Calculated properties

| Formula | Case | Method | Remark | Relative energy E_rel (zero at the mean of the two neighboring charge states, positive for a never-stable form) [eV] |
|---|---|---|---|---|
| amorphous In-Ga-Zn oxide (In:Ga:Zn = 4:2:3) | O vacancy holding one H (charge 0; as H on metal; the missing O was bonded to 2 In and 1 Zn; nearest metals Zn at 1.9 Å, In at 1.9 Å, In at 2.9 Å, In at 2.9 Å and Ga at 3.2 Å) | HSE06 | not checked against measurements; a learned potential made the glass | 1.07 |